Calculated properties

crystal & space group & case & theory & average isomer shift relative to CaSnO3 or SnO2 [mm/s] \\
\hline
Ba6Cu2Sn7 & C2/m & 119Sn Mössbauer spectrum & r2SCAN & 2.11 \\